When Ti4CO2 (space group I4/mmm) is calculated with r2SCAN+rVV10, the average volume per atom is 11.0 Å³/atom.